Computed values

IrWO4 (space group Cmmm, no. 65) (+1% equibiaxial strain in (100), other strain components zero) was studied in DFT (r2SCAN), where its DOS within ~0.2 eV of E_F equals 0.243 states/eV per atom, its strain energy equals 4.314 meV/atom and its mean in-plane stress σ_∥ (positive = tensile) equals 6.547 GPa.
Within rVV10, W2LaSi2C (space group P4/mmm, no. 123) is found to have a DOS within ~0.2 eV of E_F of 0.435 states/eV per atom.
BaCdTiSe4 (space group P21/m) was studied in DFT (r2SCAN), where its minimum first-shell distance around Ti equals 2.387 Å and its maximum distance from Ti to its first-shell neighbors equals 2.391 Å.
Within DFT (r2SCAN), Cu2La2O5 (space group Pbam, no. 55) (-0.8% (100) biaxial strain) is found to have a DOS within ~0.4 eV of E_F of 0.239 states/eV per atom, a strain energy of 1.024 meV/atom and a mean in-plane stress σ_∥ (positive = tensile) of -1.589 GPa.
Experiment gives unstrained BiIn (B10, P4/nmm) a = 5.015, c = 4.771 Å. BiIn (space group P4/nmm, no. 129) (uniaxially strained by -2% along [110]) was studied in DFT (r2SCAN), where its unit-cell parameter a equals 4.825 Å, its c-axis length equals 5.418 Å, its calculated density equals 8.525 g/cm^3, its average nearest-neighbor distance equals 3.081 Å, its minimum first-shell distance around Bi equals 3.081 Å and its maximum distance from Bi to its first-shell neighbors equals 3.081 Å.
Within G0W0+BSE, TiCdSi2O7 (space group C2, no. 5) (using the CdZrSi2O7 cell parameters) is found to have an exciton binding energy (lowest direct state) of 1.000 eV, a lowest dipole-allowed exciton energy of 4.241 eV, a lowest photon energy hν with α ≥ 10 μm⁻¹ of 4.446 eV, a reflectance (589 nm) of 10.99 % and a n at 589 nm of 1.992.
Within DFT-LDA, Ga4SiC4 (space group P6_3mc, no. 186) (-0.75% (0001) biaxial strain) is found to have a theoretical energy band gap of 0.8 eV.
Within PET-OMat-S (machine-learned potential), Sn2In3Pd4 (space group C2/m, no. 12) is found to have a compression modulus of 57 GPa.
Be2Zn3SSe4 (space group I-4m2) was studied in hybrid DFT (HSE06), where its theoretical energy band gap equals 3.1 eV.
AuAg12Sb3 (space group Fmm2, no. 42) was studied in DFT (r2SCAN), where its atomic volume equals 19 Å^3/atom.
NiPtCo4 (space group P-6m2, no. 187) was studied in hybrid DFT (HSE06), where its E_f equals -0.2 eV/atom.
Within PET-OMat-S (machine-learned potential), Pt2NiCo4Ru (space group R-3m, no. 166) is found to have a lowest optical phonon frequency at Γ (imaginary shown as negative) of 39.86 cm⁻¹.
Within DFT (PBEsol), ScMnPt2 (space group P4/mmm) is found to have a lowest optical phonon frequency at Γ (imaginary shown as negative) of 95.83 cm⁻¹.
Within DFT (r2SCAN), MgZnSSe (space group P2/m) is found to have a DOS within ~0.2 eV of E_F of 0.129 states/eV per atom.
C6H9N3S2 (space group P2_1, no. 4) (at 1 GPa) was studied in DD-RSH-CAM, where its theoretical energy band gap equals 4.0 eV.
PtS2F2 (space group C2/m, no. 12) (at 1.5 GPa) was studied in hybrid DFT (HSE06), where its theoretical energy band gap equals 0.0 eV.